With HSE06, we obtain for NbFeAs in F-43m a theoretical VBM–CBM gap of 1.4 eV. With HSE06, we obtain for Sr2LaBiO6 in C2/m a theoretical VBM–CBM gap of 3.4 eV. Calculations on Na2Ag2HfSe4 in C2/m with HSE06 yield a theoretical VBM–CBM gap of 1.1 eV. With r²SCAN, we obtain for Li3Pb in Fm-3m a theoretical VBM–CBM gap of 0.0 eV. With HSE06, we obtain for NaPu2Cl6 in P42/mnm a theoretical VBM–CBM gap of 0.4 eV. With HSE06, we obtain for BeIn2S4 in I-42m a theoretical VBM–CBM gap of 2.8 eV. Calculations on Ga2Se3 in I4_1md with HSE06 yield a theoretical VBM–CBM gap of 2.8 eV. In the lab, Ga2Se3 (β, Cc) shows a band gap of 1.98 eV (300 K, indirect, optical absorption). Calculations on KNa2At3 in I4/mmm with r²SCAN+rVV10 yield a theoretical VBM–CBM gap of 3.2 eV. Calculations on Rb2Zn3F8 in C2/m with r²SCAN yield a theoretical VBM–CBM gap of 4.9 eV. Calculations on Li6NiO4 in Pmmn with HSE06 yield a theoretical VBM–CBM gap of 4.0 eV. Calculations on Ba2AlTaO6 in R-3m with HSE06 yield a theoretical VBM–CBM gap of 4.9 eV. With HSE06, we obtain for KTl2NdI6 in R3 (remark: 4f levels left out) a theoretical VBM–CBM gap of 3.7 eV. With HSE06, we obtain for LiLaCe2N4 in Cmcm a theoretical VBM–CBM gap of 1.8 eV. With HSE06, we obtain for Po2Se in P6_3mc a theoretical VBM–CBM gap of 0.7 eV. Calculations on alpha-Li3AlH6 with HSE06 yield a theoretical VBM–CBM gap of 4.7 eV. Calculations on Bi2TeI in R-3m with HSE06 yield a theoretical VBM–CBM gap of 0.2 eV.